First-principles data

compound & space group & case & method & ionization energy [eV] \\
\hline
Zn2SiO4 & I-42m & (101) surface, 8.1 Å film & HSE06 & 8.1 \\
K$_{3}$LaBr$_{6}$ (11$\bar{2}$0) & R$\bar{3}$, #148 & 8.2 Å thick film & SOGGA & 6.0 \\
ordered Cd$_{0.6}$Zn$_{0.4}$S (100) & Imm2, #44 & 7.9 Å thick film & r²SCAN+D3(BJ) & 6.2 \\
chalcopyrite LiAlTe$_{2}$ (110) & - & 11.2 Å thick film & LAK & 5.9 \\
BaIn$_{2}$Te$_{4}$ (100) & I422, #97 & 8.5 Å thick film & HISS & 6.3 \\
Th$_{2}$S$_{2}$SeH$_{2}$ & R$\bar{3}$m, #166 & sheet, 3-layer & optB86b-vdW & 7.2 \\
RuTlF6 & R-3m & (11-20) surface, 7.7 Å film & r2SCAN & 8.4 \\
HfSeTe & P$\bar{3}$m1, #164 & sheet, 3-layer & r²SCAN+D3(BJ) & 4.9 \\
ordered GaP$_{0.2}$As$_{0.8}$ (100) & I$\bar{4}$m2, #119 & 4.0 Å thick film & HSE06 & 5.7 \\
KLiZnTe2 & I-4m2 & (100) surface, 13.0 Å film & r2SCAN & 4.5 \\
SrHN & Pnma & (010) surface, 5.8 Å film & r2SCAN & 2.8 \\
TlNiGaF$_{6}$ (11$\bar{2}$0) & P312, #149 & 7.8 Å thick film & HSE06 & 8.4 \\